Calculated properties

Ca2Ir3Si (space group R-3m), neutral Ir vacancy, 24-atom cell by DFT-r2SCAN => mean outward shift of the defect site's first shell of neighbours 0.010 Å, largest shift of a host atom 0.132 Å